Simulation summary

- reaction N2H4* → 2 NH2* on Ir(211) precovered with 1.6 (EtCp) per nm², in-plane cell area 1.82 nm²: rev-vdW-DF2 (remark: this method missed its lab check on clean surfaces' barriers) barrier height from the adsorbed reactant to the transition state 0.18 eV, transition-state energy relative to the separately adsorbed products 2.66 eV